| Formula | Symmetry | Case | lab value | Theory | Remark | Result |
|---|---|---|---|---|---|---|
| YRe2SiC | #63 | - | - | revTPSS | - | density of states within about 0.2 eV of the Fermi level 0.444 states/eV per atom |
| Cd3HgS2Se2 | #156 | - | - | RPBE | - | volume 28.8 Å³/atom |
| calcium trisulfide | #25 | - | - | PBEsol | doubtful: the k-mesh, or the interpolation on it, may be too coarse | lattice constant a 4.177 Å; lattice constant b 5.142 Å; lattice constant c 3.886 Å; density 2.711 g/cm³; mean distance to the nearest neighbour 2.469 Å; shortest distance from Ca to its first shell of neighbours 2.798 Å |
| YSc2InN4 (yttrium scandium indium nitride) | #67 | - | - | PET-OMAD-S (machine-learned potential) | - | volume 12.3 Å³/atom |
| Au-Co-In-Sn compound AuCoIn2Sn6 | #5 | - | - | PBEsol | - | energy of formation -0.12 eV/atom |
| C5Si7 | #156 | at 4.5 GPa | - | PBE+D3(BJ) | doubtful: the k-mesh, or the interpolation on it, may be too coarse | density of states within about 0.4 eV of the Fermi level 0.208 states/eV per atom |
| hexagonal mercury(II) oxide | - | - | HgO (Pnma): band gap = 2.19 eV (photoconductivity) | HSE06@PBE | - | computed band gap 2.15 eV |
| In2AlGaO6 (indium aluminum gallium oxide) | #8 | +3% biaxial strain in the (100) plane | - | PBEsol | - | energy relative to the unstrained cell 10.85 meV/atom; mean in-plane stress, positive in tension 5.393 GPa |
| Au-Cu-Sn compound AuCuSn2 | #164 | - | - | PBE | doubtful: the k-mesh, or the interpolation on it, may be too coarse | density of states within about 0.2 eV of the Fermi level 0.339 states/eV per atom; mean Fermi velocity 11.05 10⁵ m/s |
| Cd4N (cadmium nitride) | #221 | - | - | PBEsol | - | bulk modulus 74 GPa |
| Pd-Ni-Cd compound Pd2NiCd | #25 | no spin | - | PBE | doubtful: it includes the strain energy of another functional's geometry | energy relative to the ferromagnetic start 11.10 meV per Ni atom |
| B2 CuZr | - | +0.8% uniaxial strain along [110] | - | PBEsol | - | density of states within about 0.2 eV of the Fermi level 1.324 states/eV per atom; mean Fermi velocity 3.087 10⁵ m/s; spin polarisation near the Fermi level -3.14 %; largest spin moment on one atom 0.092 μB; energy relative to the unstrained cell 0.301 meV/atom |
| In3GaTe3Se | #71 | - | - | PBEsol | - | density of states within about 0.2 eV of the Fermi level 0.397 states/eV per atom |
| LiSbTa2N4 | I-4m2 | - | - | PET-MAD-S 1.6 (machine-learned potential) | - | lowest optical phonon at the zone centre (negative if imaginary) 100.9 cm⁻¹ |
| Ru2PtNi | P4mm | -2.4% biaxial strain in the (001) plane | - | MACE-MPA-0 (machine-learned potential) | - | energy relative to the unstrained cell 20.76 meV/atom; mean in-plane stress, positive in tension -10.64 GPa |
| AlPO4 | I-4 | +1.2% uniaxial strain along [110] | - | PBEsol | - | computed smallest direct gap 5.710 eV |
| Sn3In | Pm-3m | - | - | MACE-MPA-0 (machine-learned potential) | without LO-TO splitting | top optical phonon 97 cm-1 |
| Li-Pd-Sn compound LiPdSn2 | #225 | - | - | WC | - | elastic constant C44 19.15 GPa; Poisson's ratio (Hill average) 0.418; longitudinal speed of sound in a polycrystal 3.567 km/s; transverse speed of sound in a polycrystal 1.339 km/s; elastic Debye temperature 169.5 K |
| Al3PAs2 | #156 | - | - | r2SCAN | - | computed band gap 1.64 eV |
| TaV2MoCN3 | P3m1 | +2.4% biaxial strain in the (0001) plane | - | BLYP | - | density of states at the Fermi level 0.369 states/eV per atom |
| lautite (CuAsS) | #62 | -1% biaxial strain in the (010) plane | - | r2SCAN | - | longest distance from S to its first shell of neighbours 2.281 Å; strain normal to the (010) plane 0.891 % |
| Hf2SnTiO8 (hafnium tin titanium oxide) | #121 | - | - | r2SCAN | - | hole mass (harmonic mean over directions) 1.950 m_e |
| NaFeO2 | R-3m | spins ferromagnetic | - | rSCAN | - | net moment 1.25 μB/atom |
| PbGeSe3 | #156 | +1.5% biaxial strain in the (0001) plane | - | r²SCAN+rVV10 | doubtful: it relaxed to a cell whose proportions differ from the given one's by over 8% | density of states within about 0.2 eV of the Fermi level 0.301 states/eV per atom; energy relative to the unstrained cell 2.362 meV/atom; mean in-plane stress, positive in tension 0.979 GPa |